Computed values

S-substitutional Ni in freestanding ML 1T-SnS2 by HSE06 (remark: the same atoms are lower as another defect; a hybrid suits the metal reservoir poorly; not checked against measurements) => E_f(q=0) relative to fcc Ni and α-S 2.51 eV
reaction SiH2SiH2* → 2 SiH2* on Si-terminated ZrSi2(021) (axes c < a < b) by RPBE//rev-vdW-DF2 (remark: not checked against measurements) => reaction energy relative to isolated adsorbed species, without coadsorbate interactions 0.29 eV
clean GaN(10-10) but for one Mg atom in the closest like top site not directly bonded to the site, reaction NH3(g) + CH3* → NH2* + CH4(g) (exchange with a surface group; the molecule's H atom bonds to the surface group's C atom, and the rest of the molecule stays on the surface) at a surface Ga atom, next to an H-covered N atom, in-plane cell area 1.32 nm² by rev-vdW-DF2//r2SCAN+rVV10 (remark: not checked against measurements) => E_ads before reaction (negative = bound) -1.47 eV, E(separated products) − E(separated reactants) -0.56 eV, reaction energy from separated reactants to adsorbed products, before desorption -0.88 eV, desorption energy of the volatile product 0.33 eV
KTaO3 perovskite, (111)-oriented film under +2% biaxial strain, space group Cm by LDA (remark: not checked against measurements) => strain-induced energy change ΔE from the zero-stress state 56.3 meV per formula unit, average biaxial stress (+ tensile, − compressive) 7.2 GPa